crystal	symmetry	system	functional	volume [Å³ per atom]
Pt2Ge2TeSe	P21, No. 4	4 + 4 superlattice	PET-MAD-S 1.6 (machine-learned potential)	19.7